1. SiHCl2 adsorbed on Si-terminated NiSi2(111) precovered with 5.2 CH2CHCH2 per nm², 1.15 nm² cell: optB88-vdW//rev-vdW-DF2 (remark: the same calculation in rev-vdW-DF2 missed its lab check on clean surfaces; the surface itself rearranges; the layer has a lower arrangement that the search missed; the search may have missed a lower arrangement of the layer) formation energy (against HCl(g), SiH4(g) and H2(g)) -1.47 eV, change in adsorption energy from the clean surface (positive if weaker) 1.06 eV
2. La/H co-substituted tetragonal HfO2 of space group P42/nmc, with La on 6.25% of cation sites and H on 3.12% of anion sites, fully relaxed, single Hf30La2O62H2 SQS: r2SCAN+rVV10 (remark: this method missed its lab check; the tetragonal cell is distorted, and is tetragonal only on average) mean static permittivity (at fixed strain) 41.2, lowest principal static permittivity (at fixed strain) 21.3, middle principal static permittivity (at fixed strain) 48.3, highest principal static permittivity (at fixed strain) 54.0
3. aqueous [PtCl2(OH)4]²⁻/[PtCl2(OH)2]²⁻ couple (2 H⁺ and 2 e⁻ consumed, 2 H2O released): r2SCAN-D4/SMD//B3LYP-D4 with 12 explicit outer waters (remark: the method's mean absolute error on like measurements is 0.30 V) standard reduction potential vs SHE 0.73 V
4. α-aluminum(III) oxide, complex of an aluminum vacancy and carbon incorporated on the aluminum sublattice, most stable geometry for each charge state: HSE06 (remark: not checked against measurements) lowest principal value of the elastic dipole (positive if it expands the crystal) (charge -2, Fermi level at the valence band top) 9.1 eV, middle principal value of the elastic dipole (positive if it expands the crystal) (charge -2, Fermi level at the valence band top) 11.1 eV, highest principal value of the elastic dipole (positive if it expands the crystal) (charge -2, Fermi level at the valence band top) 11.1 eV
5. monoclinic hafnium(IV) oxide [P2_1/c], complex of nitrogen at an interstitial site and tin incorporated on the hafnium sublattice, charge +2, spin 1/2, about C1 symmetry, nucleus: Hf with 7 O at 2.02 to 2.26 Å and 1 N at 2.94 Å, 2.94 Å from the atom with the most spin: r2SCAN on HSE06 geometries net spin on the atom (in its Voronoi cell) 0.007 electrons
6. NbC [Fm-3m], Si migration by the vacancy mechanism, on C's site, paired with a vacancy of C: r2SCAN (remark: not checked against measurements; activation energies built on it missed their lab check) migration barrier (in all three dimensions) 2.38 eV, top of the highest hop in which the guest moves (above the lowest guest-vacancy pair) 2.38 eV
7. Sn-decorated Σ3(112)/[1-10] STGB in fcc-Rh, occupying Rh lattice sites, 1.41 solutes per nm²: r2SCAN + Landauer transport (remark: this method missed its lab check on pure metals' clean boundaries; may not be converged) specific resistance added to the clean boundary's 0.039 fΩ m², specific resistance 0.407 fΩ m², mean electron reflection probability 48.5 %, Landauer conductance per area 1.192 ×10¹⁵ S/m²
8. bare AlN(10-10), gain peak (mostly the antisymmetric deformation of CH3 bonded to N) in the infrared difference spectrum (after less before, reacting groups only, field normal to the surface, 20 cm-1 line width) of the step Hf(NMe2)4 → Hf(NMe2)3* + NMe2*, 0.9 nm² cell: r2SCAN+rVV10 (remark: not checked against measurements; the product may have lower forms) infrared intensity gained (per cell, as that of one line of the same height) 12 km/mol
9. Al(CH3CH(CH2)CH3)2(EtCp) adsorbed on Al-terminated NiAl(100): r2SCAN+rVV10//rev-vdW-DF2 (remark: the same calculation in rev-vdW-DF2 missed its lab check on binding energies; a bond is so stretched that an adsorbate may be little more than its pieces; an adsorbate's ring lies on the surface, and has nearly left its metal; some starts fell apart, so it may be short-lived) harmonic free energy of adsorption at 10 Pa (200 °C) -1.41 eV, harmonic free energy of adsorption at 10 Pa (300 °C) -1.06 eV, harmonic free energy of adsorption at 10 Pa (400 °C) -0.71 eV
10. bare Ge(100), with buckled dimers (p(2×2)), C atom (bonded to 3 H and C; one of 3 alike) of intact adsorbed dicobalt hexacarbonyl tert-butylacetylene, coverage 0.78 per nm²: PBEsol ΔSCF on r2SCAN+rVV10 geometries (remark: not checked against measurements; partly dissociated, with a bond stretched by over 18%) core-level C 1s binding-energy shift (relative to C bonded to 3 H and C in gaseous CCTBA) -1.70 eV
11. N2H4* dissociation to NH2NH* + H* on NH/Ir(211) with 9.1 NH species/nm², A = 1.09 nm²: r2SCAN+rVV10//rev-vdW-DF2 (remark: the same calculation in rev-vdW-DF2 missed its lab check on clean surfaces' barriers; the layer rearranges into a higher form than its reference, and a lower one may exist; any barrier to entering the layer is left out) energy of the transition state relative to the gas-phase reactant -0.02 eV
12. Ti5Si3 [P63/mcm], Os migration by the vacancy mechanism, on Ti's site, paired with a vacancy of Ti: r2SCAN magnetic moment of Os (in the lowest state) 0.02 μB, relaxation volume (in the lowest state) -12.7 Å³, shortest Os-Si distance (in the lowest state) 2.50 Å, shortest Os-Ti distance (in the lowest state) 2.56 Å